Computed values

## rutile SnO2 (P42/mnm), Mg on Sn's site, in its lowest form at each charge
HSEsol results
remark: the supercell may bias an open shell's anisotropy; not checked against measurements
slope of the formation energy with tensile biaxial strain in the (001) plane (charge -1, Fermi level at the valence band top): -54 meV/%
slope of the formation energy with tensile strain under uniaxial stress along [100] (charge -1, Fermi level at the valence band top): -11 meV/%